Simulation summary

At the DFT (r2SCAN) level, Pd$_{8}$Zn$_{2}$P (201) [C2/m] (remark: on (201), next to Pd) shows a H$_{2}$O dissociation barrier starting from the gas-phase molecule at the r2SCAN level of 0.57 eV, a r2SCAN activation energy for dissociation of adsorbed H$_{2}$O of 1.07 eV, a H$_{2}$O dissociation TS energy (r2SCAN) of 0.567 eV and a r2SCAN energy of H$_{2}$O fragments coadsorbed on neighboring sites of 0.05 eV.
According to r2SCAN+rVV10, AgCd$_{2}$AlS$_{4}$ [I-42m] has a K$_{0}$ of 67 GPa.
At the r2SCAN+rVV10 level, monoclinic CoAs$_{2}$ shows a total magnetic moment per atom of 0.00 Bohr magnetons per atom.
According to r2SCAN+rVV10, α-AlF$_{3}$ [R-3c] has a ρ$_{calc}$ of 3.35 g/cm3, a decomposition energy (negative if stable) of -3838 meV atom⁻¹ and an atomisation energy per atom of 5.51 eV/atom. As measured, AlF3 (R-3c) has a density of 3.07 g/cm³ (288 to 298 K) and a cohesive energy of 2067.5 kJ/mol (298 K, standard enthalpy of atomisation).